boron diffusion from below toward the Cu(110) surface (from the preferred subsurface site in the top 2.15 Å to the preferred adsorption site, at 1.8 B atoms per nm²) was studied in BEEF-vdW on rescaled rev-vdW-DF2 geometries (remark: not checked against measurements; a host atom moved far off its site; the saddle leads to a state with a displaced host atom), where its energy barrier for the entire pathway, neglecting zero-point vibrational energy equals 0.27 eV.
Within PBE0-D3(BJ)//ωB97X-D3(BJ), the gas-phase dissociative electron attachment e⁻ + Y(NEtMe)2(OH) → Y(NEtMe)2⁻ + OH (remark: not checked against measurements) is found to have a thermochemical threshold E_th(0 K) of 4.60 eV.
Within DD-PBE0 on HSE06 geometries, the (C_O + Hf_Al) complex in α-Al2O3 (charge 0, spin 1/2, about C1 symmetry, nucleus: O with 4 Al at 1.85 to 2.01 Å, 2.67 Å from the atom with the most spin) is found to have a ¹⁷O A_iso of -13.1 MHz, an electron–nuclear dipolar coupling constant T for ¹⁷O (A∥ = A_iso + 2T) of -4.81 MHz, a ¹⁷O quadrupole coupling constant of 2.89 MHz and an integrated spin magnetization in the atom's Voronoi volume of 0.029 electrons.
Within PBEsol at r2SCAN's lattice, a Li_Zr center in baddeleyite (ZrO2) (charge -1, C1 symmetry, local vibrational mode: the only one, mainly a stretch of O-O) (remark: its lab check passed, but had no case like this) is found to have a harmonic wavenumber of 871 1/cm.